Computed values

DFT-r2SCAN gives substitutional tungsten on the zinc site in cubic ZnS (1 of 16 replaced) a substitution energy of 4.75 eV.
MACE-MPA-0 (machine-learned potential) predicts that substitutional phosphorus on the selenium site (next to 3 In) in SnIn₄Se₈ in R3m, No. 160 (1 of 16 replaced) has a substitution energy of 1.65 eV.
DFT-r2SCAN gives substitutional zinc on the aluminum site (site 2 of 4) in Al₈WHf₃ in R3m, No. 160 (1 of 32 replaced) a substitution energy of -0.24 eV.
DFT-r2SCAN gives substitutional tungsten on the chromium site (8-fold site) in Cr₃Mo₄ in I4/mmm, No. 139 (1 of 15 replaced) a substitution energy of -0.20 eV.